rev-vdW-DF2 run on solid Si8H8O12 (SMILES O1[SiH]2O[SiH]3O[SiH]4O[SiH]1O[SiH]1O[SiH](O2)O[SiH](O3)O[SiH](O4)O1), crystalline molecular solid, R-3 symmetry, primitive-cell Z = 1 finished: average length of the Si–O bonds = 1.638 Å, min. intermol. Si-Si dist. = 4.21 Å, intermolecular d_min(Si···O) = 3.54 Å, intermolecular d_min(Si···H) = 3.24 Å